Calculated properties

crystal, symmetry, functional, remark, CsKCl2–NaKCl2 mixing energy (Cmcm endmembers as reference) [meV/atom]
CsNaK2Cl4, Amm2, PBEsol, doubtful: the cell and its end members may not have kept one structure, 36.31